Simulation summary

- KNbO3 in Amm2, Si substituting for O (6-fold site), 1 in 18: r2SCAN lattice constant a 3.952 Å, b lattice parameter 5.971 Å, lattice parameter c 5.968 Å, avg. dopant–NN distance 2.469 Å, relative change in mean atomic volume 7.908 %
- Zr5Co2Ga in I4/mcm, Pb substituting for Ga, 1 in 4: r2SCAN lattice constant a 7.200 Å, lattice parameter c 11.82 Å, average bond length at the dopant site (10 nearest neighbors) 3.087 Å, relative change in mean atomic volume 1.934 %